Calculated properties

Zn<sub>3</sub>InP<sub>3</sub> in P4<sub>2</sub>/nmc / r²SCAN / E<sub>form</sub>: -0.29 eV per atom
Au<sub>2</sub>SbAsTe<sub>2</sub> in P1 / r²SCAN+rVV10 / E<sub>form</sub>: -0.07 eV per atom
BaScInWO6 in F-43m / r²SCAN / E<sub>form</sub>: -2.71 eV per atom
Sn(O2)2 in I41/amd / r²SCAN+rVV10 / E<sub>form</sub>: -0.32 eV per atom
Sc4Zr2Si3B3Se3 in P-62m / r²SCAN / E<sub>form</sub>: -1.16 eV per atom
CsMg5Ge2Sb in P42/mnm / HSE06 / E<sub>form</sub>: -0.32 eV per atom
TiMo<sub>4</sub>N<sub>3</sub> in I4/mmm / LDA / E<sub>form</sub>: -0.90 eV per atom
LiYMg8 in P3m1 / r²SCAN / E<sub>form</sub>: 0.03 eV per atom
As<sub>2</sub>Te<sub>2</sub>S in R-3m / r²SCAN+rVV10 / E<sub>form</sub>: -0.04 eV per atom
WOF<sub>4</sub> in I4/m / r²SCAN+U+rVV10 / E<sub>form</sub>: -2.64 eV per atom; vs expt.: WOF4 (C2/m): formation enthalpy -333.3 kcal/mol (298 K)
Cu<sub>4</sub>Sn in R-3m / vdW-DF-cx / E<sub>form</sub>: 0.03 eV per atom
MgZnTe2 in R3m / r²SCAN+rVV10 / E<sub>form</sub>: -0.76 eV per atom
DyMoO<sub>3</sub> in Pnma / r²SCAN+U / E<sub>form</sub>: -2.99 eV per atom
BeAl9BO16 in R3m / r²SCAN / E<sub>form</sub>: -3.15 eV per atom
tetragonal ErPd5As in P4/mmm / r²SCAN / E<sub>form</sub>: -0.77 eV per atom
AgTe<sub>4</sub> in C2 / r²SCAN+rVV10 / E<sub>form</sub>: 0.00 eV per atom
SbTe<sub>5</sub> in P-3m1 / r²SCAN+rVV10 / E<sub>form</sub>: 0.01 eV per atom
Ir<sub>2</sub>Pt in P-3m1 / r²SCAN / E<sub>form</sub>: 0.05 eV per atom
Ag<sub>3</sub>Ge in Pmmn / r²SCAN / E<sub>form</sub>: 0.13 eV per atom
Sc<sub>3</sub>Si<sub>2</sub>B<sub>4</sub> in P-62m / r²SCAN+rVV10 / E<sub>form</sub>: -0.80 eV per atom
Li<sub>2</sub>O in P4<sub>2</sub>/mnm / r²SCAN / E<sub>form</sub>: -1.91 eV per atom; vs expt.: Li2O (fluorite type, Fm-3m): formation enthalpy -142.4 kcal/mol (298 K)
Tl<sub>2</sub>BiInS<sub>4</sub> in C2/m / r²SCAN / E<sub>form</sub>: -0.59 eV per atom
Cd<sub>3</sub>Sn in P6<sub>3</sub>/mmc / r²SCAN+rVV10 / E<sub>form</sub>: 0.11 eV per atom
CsInHf<sub>7</sub>O<sub>16</sub> in P1 / r²SCAN / E<sub>form</sub>: -3.43 eV per atom